| Formula | Case | Method | Remark | min E_seg vs. substitutional solute in bulk Al (E_seg < 0: segregation favored) [eV] |
|---|---|---|---|---|
| Ga at the Σ9 (221)[1-10] symmetric tilt grain boundary in fcc Al | one solute atom per 0.96 nm² | DFT (r2SCAN) | this method missed its lab check | -0.22 |